We ran LDA on Ga3AlP2Sb2 (space group Cmm2, orthorhombic) and found that its theoretical energy gap is 0.3 eV.
When ordered InP0.2Sb0.8 (space group R3m, rhombohedral) is calculated with optB86b-vdW, the theoretical energy gap is 0.0 eV.
When Sc2PdPtZn (space group Cm, monoclinic) is calculated with HISS, the theoretical energy gap is 0.0 eV.
We ran evGW@r2SCAN on K2MgZnAu2Se4 (space group C222) and found that its theoretical energy gap is 3.1 eV.
When AgAlSe2 (space group I-42d) (on the lattice of AgAlS2) is calculated with SCAN, the theoretical energy gap is 2.2 eV. In the lab, unstrained AgAlSe2 (chalcopyrite, I-42d) shows a band gap of 2.55 eV.
We ran HSE06 on LaZn3Si (space group I4mm) (on the lattice of LaZn3Al) and found that its theoretical energy gap is 0.0 eV.
We ran evGW@r2SCAN on Cu2PbGeCl6 (space group R-3, rhombohedral) and found that its theoretical energy gap is 3.4 eV.
When AlGeSi6 (space group R3) is calculated with HSE06, the theoretical energy gap is 0.0 eV.
When Sr2SnO2SeS (space group Cm, monoclinic) (biaxial ε∥ = +1%, (100) plane) is calculated with SCAN0, the theoretical energy gap is 4.0 eV.
When cubic antiperovskite Na3TeH is calculated with LDA, the theoretical energy gap is 2.7 eV.
We ran DD-PBE0 on YScIn2N4 (space group C2/m, monoclinic) (biaxial ε∥ = +2.4%, (001) plane) and found that its theoretical energy gap is 2.4 eV.
When AlBSb2 (space group P-4m2, tetragonal) is calculated with LDA (remark: doubtful: the gap is so narrow that the bands may be crossed or inverted), the theoretical energy gap is 0.1 eV.